r2SCAN0 gives CuLuTe2 (R-3m) a calculated smallest direct gap of 3.106 eV.
LDA gives zincblende BeTe (-1.2% uniaxial strain parallel to [110]) a mean electron effective mass of 0.34 electron masses.
BLYP predicts that CrZrN2 (C2/m) (spins 120° spiral) has a density of states within about 0.4 eV of the Fermi level of 0.504 states/eV per atom, a largest spin moment on one atom of 2.448 μB and an energy relative to the parallel start of 122.0 meV per Cr atom.
MACE-MPA-0 (machine-learned potential) gives Pd2GeSi (Pmc2_1) a bulk modulus of 123 GPa.